Calculated properties

[r²SCAN] hexagonal intermetallic ZrV6Sn6 (P6/mmm): Fermi-level DOS projected onto Zr 4d orbitals (per eV per Zr atom) = 0.45, Fermi-level DOS projected onto V 3d orbitals (per eV per V atom) = 0.66, Fermi-level DOS projected onto Sn 5s orbitals (per eV per Sn atom) = 0.008, Fermi-level DOS projected onto Sn 5p orbitals (per eV per Sn atom) = 0.096
[r2SCAN+rVV10] rhombohedral Rb4CrNp3S8 (rubidium chromium neptunium sulfide) (R-3m): Fermi-level DOS projected onto Cr 3d orbitals (per eV per Cr atom) = 0.62, Fermi-level DOS projected onto Np 6d orbitals (per eV per Np atom) = 0.047, Fermi-level DOS projected onto Np 5f orbitals (per eV per Np atom) = 0.36, Fermi-level DOS projected onto S 3p orbitals (per eV per S atom) = 0.073
[r²SCAN] orthorhombic intermetallic Nb12PtSn3 (Pmmm): Fermi-level DOS projected onto Nb 4d orbitals (per eV per Nb atom) = 1.19, Fermi-level DOS projected onto Pt 5d orbitals (per eV per Pt atom) = 0.60, Fermi-level DOS projected onto Sn 5s orbitals (per eV per Sn atom) = 0.020, Fermi-level DOS projected onto Sn 5p orbitals (per eV per Sn atom) = 0.19
[r²SCAN] monoclinic Ge2 Ni8 Sb1 (C2/m): Fermi-level DOS projected onto Ni 3d orbitals (per eV per Ni atom) = 0.68, Fermi-level DOS projected onto Ge 4s orbitals (per eV per Ge atom) = 0.066, Fermi-level DOS projected onto Ge 4p orbitals (per eV per Ge atom) = 0.28, Fermi-level DOS projected onto Sb 5s orbitals (per eV per Sb atom) = 0.064, Fermi-level DOS projected onto Sb 5p orbitals (per eV per Sb atom) = 0.27
[r2SCAN+rVV10] orthorhombic Ba3LaSe4 (barium lanthanum selenide) (Cmmm): Fermi-level DOS projected onto Ba 5d orbitals (per eV per Ba atom) = 0.39, Fermi-level DOS projected onto La 5d orbitals (per eV per La atom) = 0.75, Fermi-level DOS projected onto La 4f orbitals (per eV per La atom) = 0.12, Fermi-level DOS projected onto Se 4p orbitals (per eV per Se atom) = 0.030
[r²SCAN] rhombohedral Au2 Ge1 Te1 (R-3m): Fermi-level DOS projected onto Au 5d orbitals (per eV per Au atom) = 0.14, Fermi-level DOS projected onto Ge 4s orbitals (per eV per Ge atom) = 0.071, Fermi-level DOS projected onto Ge 4p orbitals (per eV per Ge atom) = 0.51, Fermi-level DOS projected onto Te 5s orbitals (per eV per Te atom) = 0.023, Fermi-level DOS projected onto Te 5p orbitals (per eV per Te atom) = 0.72
[r²SCAN] BaSrHfNbO6 (F-43m): Fermi-level DOS projected onto Ba 5d orbitals (per eV per Ba atom) = 0.064, Fermi-level DOS projected onto Sr 4d orbitals (per eV per Sr atom) = 0.056, Fermi-level DOS projected onto Hf 5d orbitals (per eV per Hf atom) = 0.47, Fermi-level DOS projected onto Nb 4d orbitals (per eV per Nb atom) = 1.48, Fermi-level DOS projected onto O 2p orbitals (per eV per O atom) = 0.040
[r²SCAN] Sr3CaMg2 (P4/mmm): Fermi-level DOS projected onto Sr 4d orbitals (per eV per Sr atom) = 1.16, Fermi-level DOS projected onto Ca 3d orbitals (per eV per Ca atom) = 0.70
[r2SCAN+rVV10] monoclinic BaPdAuSb2 (barium palladium gold antimonide) (P21/m): Fermi-level DOS projected onto Ba 5d orbitals (per eV per Ba atom) = 0.26, Fermi-level DOS projected onto Pd 4d orbitals (per eV per Pd atom) = 0.24, Fermi-level DOS projected onto Au 5d orbitals (per eV per Au atom) = 0.12, Fermi-level DOS projected onto Sb 5s orbitals (per eV per Sb atom) = 0.029, Fermi-level DOS projected onto Sb 5p orbitals (per eV per Sb atom) = 0.45
[r²SCAN] rhombohedral intermetallic Ca3Ni7Ga2 (R-3m): Fermi-level DOS projected onto Ca 3d orbitals (per eV per Ca atom) = 0.24, Fermi-level DOS projected onto Ni 3d orbitals (per eV per Ni atom) = 0.66, Fermi-level DOS projected onto Ga 4s orbitals (per eV per Ga atom) = 0.056, Fermi-level DOS projected onto Ga 4p orbitals (per eV per Ga atom) = 0.44
[r²SCAN] orthorhombic SmPdSi (samarium palladium silicide) (Pnma): Fermi-level DOS projected onto Sm 5d orbitals (per eV per Sm atom) = 0.62, Fermi-level DOS projected onto Pd 4d orbitals (per eV per Pd atom) = 0.32, Fermi-level DOS projected onto Si 3p orbitals (per eV per Si atom) = 0.61
[r²SCAN] rhombohedral intermetallic LaY2Ir9 (R-3m): Fermi-level DOS projected onto La 5d orbitals (per eV per La atom) = 0.41, Fermi-level DOS projected onto La 4f orbitals (per eV per La atom) = 0.096, Fermi-level DOS projected onto Y 4d orbitals (per eV per Y atom) = 0.32, Fermi-level DOS projected onto Ir 5d orbitals (per eV per Ir atom) = 1.06